monoclinic lanthanum oxyorthosilicate [C2/c], -3% biaxial strain in the (001) plane by hybrid DFT (HSE06) => calculated minimum vertical band gap 5.627 eV
orthorhombic CaAu₅Si₂ [Immm], -1% uniaxial strain along [010] by DFT (r2SCAN) => cell parameter a 4.274 Å, unit-cell edge length b 7.065 Å, lattice parameter c 10.07 Å, theoretical density 11.81 g cm⁻³, ⟨d_NN⟩ 2.502 Å, shortest center-to-vertex distance in the Ca coordination polyhedron 3.321 Å
trigonal SrPb₂Te₃ [P3̄m1], on the lattice of SrCa2Te3 by HSE12s => calculated energy band gap 1.60 eV
tetragonal tellurium dioxide [P4₂/mbc] by rev-vdW-DF2 (remark: doubtful: two programs disagree under rev-vdW-DF2) => calculated energy band gap 3.27 eV [lab value: TeO2 (α, P41212): optical gap = 3.75 eV]